First-principles data

W3Mo3Pt2 (P-4m2)
functional: HSE06
N(E) within ~0.2 eV of EF: 0.602 states/eV per atom

Ag6Au (No. 166), at 10 GPa
functional: LDA (VWN)
N(E) within ~0.2 eV of EF: 0.268 states/eV per atom

CuSc2Ge3 (No. 187)
functional: HSE06
N(E) within ~0.2 eV of EF: 0.375 states/eV per atom

Ta3Nb (Cmcm), +3.38% shear strain between [001] and [100]
functional: WC
N(E) within ~0.2 eV of EF: 1.363 states/eV per atom

TaW6Cu (P4/mmm)
functional: HSE12s
N(E) within ~0.2 eV of EF: 0.356 states/eV per atom

IrAgCuAl5 (P3m1)
functional: SCAN
N(E) within ~0.2 eV of EF: 0.317 states/eV per atom

Bi3Cd4Cs (No. 123)
functional: TPSS
N(E) within ~0.2 eV of EF: 0.164 states/eV per atom

AgCu2Sn4 (R-3m)
functional: r²SCAN+SOC
N(E) within ~0.2 eV of EF: 0.375 states/eV per atom

Sb4SeTe5 (Imm2), at 1.5 GPa
functional: LDA
N(E) within ~0.2 eV of EF: 0.636 states/eV per atom

ZnAu6Ti (No. 123)
functional: vdW-DF-C09
N(E) within ~0.2 eV of EF: 0.842 states/eV per atom
largest single-site spin moment (m_max): 0.000 μB

IrMnMoGe (No. 216)
functional: r2SCAN
remark: doubtful
N(E) within ~0.2 eV of EF: 0.313 states/eV per atom
avg. Fermi velocity vF: 3.216 10⁵ m/s
spin polarisation of the electronic states near the Fermi level: 80.20 %
shear modulus (VRH average): 97.18 GPa
E_VRH: 253.2 GPa
stiffness matrix element C11: 317.7 GPa

YGe2 (No. 63), on the lattice of YSi2
functional: PBEsol
N(E) within ~0.2 eV of EF: 0.401 states/eV per atom

Pd2Se3 (No. 166), at 3 GPa
functional: r²SCAN+rVV10
N(E) within ~0.2 eV of EF: 0.505 states/eV per atom

Zr3IrCu2Al3 (P-62m), at 12 GPa
functional: r²SCAN-L
N(E) within ~0.2 eV of EF: 0.749 states/eV per atom

Pb2NiCoZr2 (No. 115)
functional: r²SCAN+rVV10
N(E) within ~0.2 eV of EF: 0.533 states/eV per atom
spin polarisation of the electronic states near the Fermi level: -78.61 %
largest single-site spin moment (m_max): 1.187 μB

MgSiBi2 (No. 123)
functional: rSCAN
N(E) within ~0.2 eV of EF: 0.494 states/eV per atom
avg. Fermi velocity vF: 9.313 10⁵ m/s